When the reaction O-H* + MoO2Cl2 → O-MoO2Cl* + HCl at a full inhibitor layer of bis(dimethylamino)dimethylsilane (bound by SiMe2(NMe2)2 + 2 H* → SiC4H13N* + C2H7N; 2.0 per nm²), less one molecule per cell, on native oxide of tungsten, modeled as amorphous WO3 with 4.1 OH per nm² (surface cell area 1.46 nm²) is calculated with HSE06-D3(BJ)//r²SCAN+rVV10 (remark: not checked against measurements; one patch of a glass that a learned potential made), the E(adsorbed products) − E(separated reactants) is -1.29 eV and the net reaction energy with reactants and products at infinite separation is -0.65 eV.

When the surface reaction SiClI2* → SiI2* + Cl* on the Si-terminated PtSi(011) surface (axes b < a < c) is calculated with optB88-vdW//rev-vdW-DF2 (remark: not checked against measurements; a bond is so stretched that an adsorbate may be little more than its pieces), the ΔE_rxn (species adsorbed separately) is -0.20 eV.